{"formula": "CaLa2Zn", "sg": "P4/mmm, no. 123", "case": "neutral point defect V_Zn, 32-atom cell", "xc": "optPBE-vdW", "electronic DOS in a window of about ±0.4 eV centered on the Fermi energy [states/eV per atom]": 1.372}
{"formula": "L12 FePd3", "case": "point defect Ni_Fe, 12.5% Ni", "xc": "HISS", "remark": "doubtful: the cells may be in different spin or electronic states, so their differences needn't come from the stated change", "electronic DOS in a window of about ±0.4 eV centered on the Fermi energy [states/eV per atom]": 0.293, "spin polarisation of the electronic states near the Fermi level [%]": -17.31, "net spin magnetization integrated over the cell [μ_B]": 34.95, "maximum atom-resolved spin moment [μ_B]": 3.889}
{"formula": "Ti4GaSiC2", "sg": "P-6m2", "xc": "PBEsol", "electronic DOS in a window of about ±0.4 eV centered on the Fermi energy [states/eV per atom]": 0.371}
{"formula": "Ca3Cu4Ga4", "sg": "I-43m", "case": "Zn substituting for Cu, 1 in 16", "xc": "HSE12", "electronic DOS in a window of about ±0.4 eV centered on the Fermi energy [states/eV per atom]": 0.330}